Simulation summary

| Crystal | Symmetry | Theory | Cell volume per atom [A^3/atom] |
|---|---|---|---|
| NiAu2Ga2 | P3m1 | PBEsol | 16 |